First-principles data

hcp Co in P63/mmc, at 10 GPa | LDA | net spin moment: 1.5 Bohr magnetons per atom [measured: Co (P63/mmc) at ambient pressure: saturation moment per atom 1.72 μB (from saturation magnetisation)]
Nb3CrN4 in C2/m | optB86b-vdW (remark: not the ground state) | net spin moment: 0.3 Bohr magnetons per atom
MoS₂Te₂V in #156 | rVV10 | net spin moment: 0.1 Bohr magnetons per atom
fcc Ni | rSCAN | net spin moment: 0.7 Bohr magnetons per atom [measured: saturation moment per atom 0.6 μB (fcc)]
CdCl₄Mn, 2D sheet, in-plane uniaxial ε = +2%, ⊥ shortest lattice translation, other dimensions kept constant | PBEsol | net spin moment: 0.8 Bohr magnetons per atom
Fe in #229, -0.8% (001) biaxial strain | WC | net spin moment: 2.0 Bohr magnetons per atom [measured: unstrained Fe (Im-3m): saturation moment per atom 2.22 μB (bulk)]
LaO₃V in #221, in the unit cell of NdVO₃ | HSE06 (remark: doubtful) | net spin moment: 0.4 Bohr magnetons per atom
Ba2ZrRuO6 in P4/mmm | PBEsol | net spin moment: 0.2 Bohr magnetons per atom
CoAgAl2 in P4/mmm, spins ferromagnetic | PBEsol | net spin moment: 0.1 Bohr magnetons per atom
Ge2VSbSe5 in P3m1 | PBE+D2 | net spin moment: 0.2 Bohr magnetons per atom
Lu₂MoN₂O₂ in #187, pressure: 2.5 GPa | r²SCAN | net spin moment: 0.1 Bohr magnetons per atom
Zr3Nb2Cr3N8 in Pm | PBEsol | net spin moment: 0.4 Bohr magnetons per atom